SiO2 on biaxially strained Si0.75Ge0.25(001) (in-plane lattice constant of Si), Si dangling bond (backed by two Si and one Ge, a centre of the Pb family) near the interface, 0.9 Å into the Si0.75Ge0.25 from interface 1, total charge -1, reaction: Si-H + H in a bond of the channel → bare Si + H2
functional: DFT-HSE06
remark: one path at one site in one model; the bonds that change differ from those named; this method missed its lab check
energy of the initial state relative to the neutral dangling bond alone, H2 in the gas and an electron at the conduction edge of Si0.75Ge0.25: -0.24 eV
energy of the transition state relative to the neutral dangling bond alone, H2 in the gas and an electron at the conduction edge of Si0.75Ge0.25: 0.69 eV